{"compound": "CoSn", "space_group": "P6/mmm", "system": "(10-10) surface, ending in half a plane of CoSn over Sn", "method": "DFT (r2SCAN)", "Co surface-atom displacement along the outward normal, referenced to the slab center [angstrom]": -0.16, "Sn surface-atom displacement along the outward normal, referenced to the slab center [angstrom]": 0.01}
{"compound": "AgSbCl₆", "space_group": "C2/m", "method": "r2SCAN+rVV10", "d_NN(Sb–Cl) [angstrom]": 2.39, "d_NN(Ag–Cl) [angstrom]": 2.67}